ZrSn2S4Se2 (P3m1)
functional: MACE-MPA-0+D3(BJ) (machine-learned potential)
remark: without LO-TO splitting
highest-frequency Γ mode without LO–TO splitting: 336 1/cm

Cu₅Si (P6̄2m)
functional: HSE
cell volume per atom: 12 Å^3/atom

CsCdCl₂Br (P4/mmm)
functional: GGA-PBEsol
remark: doubtful
direction-averaged optical dielectric constant: 3.823
directionally averaged long-wavelength refractive index: 1.955
ne − no: 0.062

2H-NbS₂
functional: rev-vdW-DF2
frequency of the lowest Γ-point optical mode (negative values denote imaginary frequencies): 31.31 1/cm

GaBrI2 (P-1)
functional: MS-PBEl
electron effective mass: 1.37 m0

NiAgBi4 (P4/mmm)
functional: r²SCAN
density of states within about 0.2 eV of the Fermi energy: 0.390 states/eV per atom

Sr2HgO2Cl2 (C2/m), +0.5% biaxial strain in the (001) plane
functional: GGA-PBEsol
strain energy: 0.094 meV atom⁻¹
mean in-plane stress σ∥ (positive = tensile): 0.141 GPa

CaAg₃B (P6̄m2)
functional: GGA-PBEsol
elastic stiffness coefficient c33: 92.90 GPa
elastic stiffness coefficient c44: 11.12 GPa
ħω_p (directional average): 5.566 eV
ħω_p,ab: 4.226 eV
free-carrier plasma energy in the c direction: 7.564 eV
direction-averaged ρλ: 12.66 10⁻¹⁶ Ω m²

Ti₂Nb₃N₅ (P6̄m2)
functional: GGA-PBEsol
compression modulus: 307 GPa

zinc-blende ZnS (F-43m), -3% uniaxial strain along [001]
functional: SCAN+rVV10
strain energy: 3.107 meV atom⁻¹
uniaxial tensile stress (negative in compression): -1.603 GPa

HfTiPd (P4/nmm)
functional: r2SCAN+SOC
density of states within about 0.2 eV of the Fermi energy: 0.637 states/eV per atom

Cd4TeSe3 (P-43m)
functional: r²SCAN
cell volume per atom: 30 Å^3/atom